We ran DFT-r2SCAN on the polar Pca2₁ phase of HfO<sub>2</sub> with 6.25 cat.% Si ((001) thin film under 0% epitaxial strain, equal biaxial, one Hf<sub>30</sub>Si<sub>2</sub>O<sub>64</sub> SQS supercell, single-domain, Cartesian 1 along the longest lattice vector of the polar cell, 3 along +P with fluorite as the zero of polarization) (remark: not checked against measurements) and found that its piezoelectric stress coefficient e<sub>33</sub> is -2.05 C/m2, its piezoelectric stress coefficient e<sub>31</sub> is -2.97 C/m2, its piezoelectric stress coefficient e<sub>32</sub> is -1.61 C/m2, its piezoelectric stress coefficient e<sub>15</sub> is -0.71 C/m2 and its piezoelectric stress coefficient e<sub>24</sub> is 0.60 C/m2. When dissociative electron attachment to gas-phase Ru(C<sub>4</sub>H<sub>6</sub>)(CO)<sub>3</sub> producing Ru(C<sub>4</sub>H<sub>6</sub>)(CO)<sub>2</sub>⁻ and CO (ligand: butadiene) is calculated with PBE0-D3(BJ)//ωB97X-D3(BJ) (remark: not checked against measurements), the minimum energy thermochemically required for the reaction at 0 K is 0.51 eV. We ran PBE0-D3(BJ)//ωB97X-D3(BJ) on the gas-phase ion-pair formation e⁻ + BMe2 → BMe⁺ + CH3⁻ + e⁻ (remark: not checked against measurements) and found that its minimum energy thermochemically required for the reaction at 0 K is 12.05 eV. We ran DFT-HSE06 on free-standing hexagonal BN monolayer with one B atom replaced by Cu (remark: depends on the cell's size; a lower bound, as the guest's own compounds aren't counted; not checked against measurements) and found that its formation energy of the neutral defect under B-rich conditions, with μ_Cu referenced to fcc Cu is 7.79 eV and its formation energy of the neutral defect under N-rich conditions, with μ_Cu referenced to fcc Cu is 5.12 eV.